First-principles data

At the r2SCAN level, Ag5Al3 [C2/m] shows a SC transition temperature (mu star = 0.10) of 0.00 K and a SC transition temperature (mu star = 0.16) of 0.00 K.
According to r2SCAN, cotunnite-type CaH2 (300 K) has a 50% quantile of the κL-weighted phonon frequency distribution of 123 cm^-1 and a 90% quantile of the κL-weighted phonon frequency distribution of 211 cm^-1.
At the r2SCAN level, Ti3VC4 [Cmmm] shows a SC transition temperature (mu star = 0.10) of 4.7 K and a SC transition temperature (mu star = 0.16) of 1.4 K.
According to HSE06 + spin-orbit coupling, electrons in Ga2P3O9F3 [P63/m] has a maximum PF/τ at 300 K of 3.1 ×10¹⁰ W/(m K² s), a maximum PF/τ at 600 K of 8.4 ×10¹⁰ W/(m K² s) and a maximum PF/τ at 900 K of 15 ×10¹⁰ W/(m K² s).
At the r2SCAN level, Ga4B6O15 [R3] (600 K) shows an intragrain lattice thermal conductivity along a for a grain size of 100 nm of 2.1 W/m·K, a single-grain lattice thermal conductivity κl (b axis, 100 nm grain) of 2.1 W/m·K and a single-grain lattice thermal conductivity κl (c axis, 100 nm grain) of 4.4 W/m·K.
According to r2SCAN, Mg6PdO8 [Fm-3m] (300 K) has a third-order force as a percentage of the second-order force for classical thermal displacements of 14, a percentage of the inverse lifetime of heat-carrying phonons due to four-phonon collisions of 4 and a wave-like tunneling share of κL in percent of 4.
At the r2SCAN level, La3TiAs5 [P6_3/mcm] (remark: In frozen waves, with the same functional and other k-points, the mode nearest to the one at 42i cm⁻¹ lies at 66i, so that frequency is doubtful; In frozen waves, with the same functional and other k-points, the mode nearest to the one at 71 cm⁻¹ lies at 82, so that frequency is doubtful) shows a percentage change in lattice constant a for a volume change of 1% of 0.32 and a percentage lattice strain Δc/c at 1% volume dilatation of 0.37.
At the r2SCAN level, CaTiTeO6 [P312] shows a highest polar longitudinal optical phonon frequency of 747 cm^-1.